Simulation summary

Compound	Symmetry	Case	Theory	Remark	Result
cubic CoFeMnTi	#216	(110)-oriented surface, film 4.0 angstroms in thickness	DFT (r2SCAN)	doubtful	mean distance to the nearest neighbour 2.436 Å; distance between the film's outermost nuclei 2.401 Å; shortest distance between two atoms 2.381 Å
tetragonal PdNiMn2	#123	-	DFT (PBEsol)	-	volume 13.2 Å³ per atom
orthorhombic WHfSi	#62	Bi atom occupying a Si lattice site (BiSi), 1 in every 8 substituted	DFT (r2SCAN)	-	substitution energy 3.90 eV
orthorhombic BiIn2Au2	#36	(100)-oriented surface, film 6.4 angstroms in thickness	hybrid DFT (HSE06)	doubtful: it includes the strain energy of another functional's geometry	surface energy 0.51 J/m²
orthorhombic RhZrAs	#62	(010)-oriented surface, film 3.9 angstroms in thickness	WC	doubtful: it includes the strain energy of another functional's geometry	surface energy 1.96 J/m²
orthorhombic Ti3NbO8	#25	N atom occupying an O lattice site (NO) (site 2 of 6), 1 in every 16 substituted	DFT (r2SCAN)	-	substitution energy 2.93 eV
tetragonal AlPt7Ge2	#139	(100)-oriented surface, film 7.9 angstroms in thickness	DFT (r2SCAN)	-	work function 5.15 eV
cubic Ir3Fe	#221	-	r2SCAN+rVV10	-	density of states within about 0.4 eV of the Fermi level 0.861 states/eV per atom; spin polarisation near the Fermi level 23.75 %; largest spin moment on one atom 3.276 μB
SrY2O4	Cmcm	Na substituting for Sr, 10% Na	DFT (r2SCAN)	-	net spin moment of the cell 1 μB; largest spin moment on one atom 0.055 μB
FeCo3Al2	P4/mmm	Ir substituting for Co (8-fold site), 1 in 12	AM05	doubtful: the average over energy may be far from the value at the Fermi level itself, and can even change the other way	density of states within about 0.4 eV of the Fermi level 0.512 states/eV per atom; spin polarisation near the Fermi level -19.43 %
orthorhombic PdKH	#63	(100)-oriented surface, film 5.4 angstroms in thickness	vdW-DF2	doubtful: it includes the strain energy of another functional's geometry	surface energy 0.37 J/m²
hexagonal Co4MoNb	#187	neutral Mo vacancy (VMo), 36 atoms per supercell	DFT (PBEsol)	-	density of states within about 0.4 eV of the Fermi level 1.466 states/eV per atom; spin polarisation near the Fermi level -5.55 %; net spin moment of the cell 9.268 μB; largest spin moment on one atom 0.658 μB
LiMnF4	P21/c	(001) surface, 13.1 Å film	HISS	-	largest spin moment on one atom 3.465 μB
orthorhombic La2Sr2O5	#64	Ba atom occupying a La lattice site (BaLa), 1 in every 8 substituted	optB88-vdW	doubtful: it includes the strain energy of another functional's geometry	substitution energy 3.70 eV
tetragonal EuLi2GeS4	#121	(100)-oriented surface, film 16.2 angstroms in thickness	DFT (PBEsol)	-	largest spin moment on one atom 6.833 μB
monoclinic ZnBa2AsSb	#11	(100)-oriented surface, film 14.9 angstroms in thickness	DFT (PBEsol)	-	electron affinity 2.74 eV
cubic Co4IrNb	#216	neutral interstitial C (C_i), 24-atom host supercell, chemical potentials taken from the elemental phases	hybrid DFT (HSE06)	doubtful: it includes the strain energy of another functional's geometry	defect formation energy 1.37 eV
zinc-blende AlP	F-43m	Te substituting for Al, 6.25% Te	HISS	doubtful	net spin moment of the cell 0.250 μB; largest spin moment on one atom 0.058 μB
tetragonal GaAuSr4	#123	-	DFT (r2SCAN)	-	energy of formation -0.43 eV per atom
rhombohedral Y2SbTe	#166	(11-20)-oriented surface, film 8.6 angstroms in thickness	DFT (r2SCAN)	-	work function 3.37 eV
tetragonal Mo2W3Ta	#123	Fe atom occupying a W lattice site (FeW) (next to 4 Mo and 4 W), 1 in every 12 substituted	r2SCAN+rVV10	-	density of states within about 0.4 eV of the Fermi level 0.479 states/eV per atom; spin polarisation near the Fermi level 10.35 %; net spin moment of the cell 2.254 μB; largest spin moment on one atom 2.649 μB
rhombohedral titanium disulfide	#160	2D sheet, 5L	r2SCAN+D3(BJ)	-	cleavage energy 0.42 J/m²
HfGeN2O	Cc	(010) surface, 9.3 Å film	hybrid DFT (HSE06)	doubtful: the cells may differ in a second way, such as a distortion that only some of them made, so their differences needn't come from the stated change	electron affinity 2.42 eV
monoclinic CoTa5	#12	-	HSE12s	doubtful: the cells may be in different spin or electronic states, so their differences needn't come from the stated change	density of states within about 0.2 eV of the Fermi level 0.518 states/eV per atom
rhombohedral ZnAg2Sr	#166	neutral interstitial C (C_i), 32-atom host supercell, chemical potentials taken from the elemental phases	SevenNet-0 (machine-learned potential)	-	defect formation energy 2.59 eV
CuAuSn	F-43m	-	DFT (r2SCAN)	-	density of states within about 0.4 eV of the Fermi level 0.336 states/eV per atom
tetragonal Ti5Te4	#87	-	r2SCAN+rVV10	-	density of states within about 0.4 eV of the Fermi level 0.849 states/eV per atom
trigonal InSb5Te9	#157	-	r2SCAN+D3(BJ)	-	energy of formation -0.17 eV per atom
tetragonal ordered Hf0.75Ti0.25Ir3	#123	neutral Ir vacancy (VIr) (site 4 of 5), 32 atoms per supercell	r2SCAN+SOC	-	density of states within about 0.4 eV of the Fermi level 0.755 states/eV per atom
tetragonal MnSrSi	#129	(100)-oriented surface, film 3.9 angstroms in thickness	PBEsol+DMFT	-	largest lasting moment of a d shell in the paramagnet 2.752 μB; largest instantaneous moment of a d shell 3.095 μB
cubic Tl3Ca	#221	neutral interstitial B (B_i), supercell size: 32 atoms, chemical potential limit: Ca-rich	SG4	doubtful: it includes the strain energy of another functional's geometry	defect formation energy 2.27 eV
trigonal Ga6Se5S	#156	neutral Ga vacancy (VGa) (site 6 of 6), 36-atom host supercell, chemical potentials taken from the elemental phases	PET-OMat-S (machine-learned potential)	doubtful: it includes the strain energy of another functional's geometry	defect formation energy 2.36 eV